Calculated properties

alpha-aluminum(III) oxide, interstitial Mo atom, charge 0, atom: Al with 6 O at 1.83 to 2.17 Å and 1 Mo at 2.22 Å, 2.2 Å from the defect | r²SCAN | ground-state q_Bader(Al): 2.42 e | change in Al Bader charge relative to the perfect crystal: -0.09 e